First-principles data

According to GFN1-xTB (tight binding), ordered In0.5Ga0.25Al0.25N (P3m1) (biaxial ε_∥ = +1%, (0001) plane) has an energy relative to the unstrained cell of 1.254 meV/atom and a mean in-plane stress, positive in tension of 1.493 GPa. According to PET-OMat-S (machine-learned potential), ordered Sc0.5In0.25Ga0.25N (P2_1/m) (biaxial ε_∥ = -0.8%, (001) plane) has an energy relative to the unstrained cell of 1.924 meV/atom and a mean in-plane stress, positive in tension of -3.391 GPa. According to SevenNet-0 (machine-learned potential), barium strontium titanium oxide (BaSr2Ti3O9) (P-3m1) ((11-20)-plane biaxial strain: +2%, cell clamped out of plane) has an energy relative to the unstrained cell of 11.74 meV/atom and a mean in-plane stress, positive in tension of 7.197 GPa. According to PET-MAD-S 1.6 (machine-learned potential), O7 Sc1 Si2 Y1 (C2) (+2% [100] uniaxial strain, lateral dimensions fixed) has an energy relative to the unstrained cell of 4.576 meV/atom and a uniaxial stress, positive in tension of 5.918 GPa. At the SevenNet-0 (machine-learned potential) level, cesium scandium gold telluride (CsSc3Au2Te6) (C2/m) (+1.5% [010] uniaxial strain, lateral dimensions fixed) shows an energy relative to the unstrained cell of 0.948 meV/atom and a uniaxial stress, positive in tension of 0.643 GPa. According to PET-OMAD-S (machine-learned potential), ordered In0.5Ga0.5Sb (P3m1) (uniaxially strained by -3% along [11-20]) has an energy relative to the unstrained cell of 5.218 meV/atom and a uniaxial stress, positive in tension of -1.778 GPa. At the MACE-MPA-0 (machine-learned potential) level, BaPbSn2S4 (C2/m) (+1.5% biaxial strain in the (010) plane, other dimensions held) shows an energy relative to the unstrained cell of 2.838 meV/atom and a mean in-plane stress, positive in tension of 1.024 GPa. At the LDA level, ordered HgSe0.8Te0.2 (I-4m2) (+2% [001] uniaxial strain, lateral dimensions fixed) shows an energy relative to the unstrained cell of 2.242 meV/atom and a uniaxial stress, positive in tension of 1.218 GPa. At the rev-vdW-DF2 level, Ge3 O8 Pb5 (Cm) (biaxial ε_∥ = -1%, (010) plane) shows an energy relative to the unstrained cell of 0.685 meV/atom and a mean in-plane stress, positive in tension of -0.482 GPa. According to PET-OMat-S (machine-learned potential), hcp La (P63/mmc) (+1.6% biaxial strain in the (0001) plane, other dimensions held) has an energy relative to the unstrained cell of 2.701 meV/atom and a mean in-plane stress, positive in tension of 0.700 GPa. At the CHGNet 0.3.0 (machine-learned potential) level, InY2AlN4 (P3m1) (-1% biaxial strain in the (0001) plane) shows an energy relative to the unstrained cell of 1.445 meV/atom and a mean in-plane stress, positive in tension of -1.474 GPa. According to PET-OMat-S (machine-learned potential), Mn3Fe3Ga2 (C2/m) (+2.4% biaxial strain in the (010) plane, other dimensions held) has an energy relative to the unstrained cell of 11.46 meV/atom and a mean in-plane stress, positive in tension of 5.867 GPa. At the GGA-PBE level, Ge1 N2 O1 Si1 (Cm) (biaxial ε_∥ = -1.5%, (001) plane) (remark: doubtful) shows an energy relative to the unstrained cell of 5.634 meV/atom. At the MACE-MPA-0 (machine-learned potential) level, ordered TiGa0.5Al0.5 (P4/mmm) ((001)-plane biaxial strain: +2.25%, cell clamped out of plane) shows an energy relative to the unstrained cell of 12.80 meV/atom and a mean in-plane stress, positive in tension of 5.402 GPa. According to Stillinger-Weber (force field), an ultrathin sheet of tungsten sulfide (WS2) (isotropic in-plane strain of +4.8%) has an energy relative to the unstrained cell of 55.86 meV/atom and a mean in-plane stress, positive in tension of 5.947 N/m. At the MACE-MPA-0 (machine-learned potential) level, intermetallic GaAl2 (P-3m1) (+4.5% shear deformation between [1-100] and [0001]) shows an energy relative to the unstrained cell of -0.918 meV/atom and a shear stress of 0.064 GPa. According to PET-MAD-S 1.6 (machine-learned potential), titanium tantalum niobium nitride (TiTa2Nb3N6) (P3m1) (biaxial ε_∥ = -0.8%, (0001) plane) has an energy relative to the unstrained cell of 2.759 meV/atom and a mean in-plane stress, positive in tension of -5.290 GPa. At the PET-MAD-S 1.6+D3(BJ) (machine-learned potential) level, 10H-ZnS (P63mc) (+1.5% biaxial strain in the (0001) plane, other dimensions held) shows an energy relative to the unstrained cell of 4.912 meV/atom and a mean in-plane stress, positive in tension of 2.635 GPa. At the MACE-MPA-0 (machine-learned potential) level, ordered InGa0.5Al0.5O3 (Cm) (uniaxially strained by -1.2% along [100]) shows an energy relative to the unstrained cell of 0.508 meV/atom and a uniaxial stress, positive in tension of -1.129 GPa. At the CHGNet 0.3.0 (machine-learned potential) level, O8 Si3 Zr1 (Fmm2) (biaxial ε_∥ = +3%, (100) plane) shows an energy relative to the unstrained cell of 14.25 meV/atom and a mean in-plane stress, positive in tension of 3.645 GPa. According to PET-OMAD-S (machine-learned potential), intermetallic TaW3 (Pm-3n) (biaxial ε_∥ = +2%, (110) plane) has an energy relative to the unstrained cell of 16.42 meV/atom and a mean in-plane stress, positive in tension of 7.774 GPa. According to GGA-PBEsol, lanthanum tantalum oxide (LaTaO4) (I-4m2) (uniaxially strained by +1% along [110]) has an energy relative to the unstrained cell of 0.463 meV/atom and a uniaxial stress, positive in tension of 0.982 GPa. At the GGA-PBEsol level, ordered Cd0.75Zn0.25S (P-43m) (biaxial ε_∥ = +1%, (001) plane) shows an energy relative to the unstrained cell of 0.813 meV/atom and a mean in-plane stress, positive in tension of 0.560 GPa. According to GGA-PBEsol, strontium magnesium tungsten oxide (Sr2MgWO6) (I4/m) (uniaxially strained by +1.6% along [001]) has an energy relative to the unstrained cell of 1.736 meV/atom and a uniaxial stress, positive in tension of 2.929 GPa.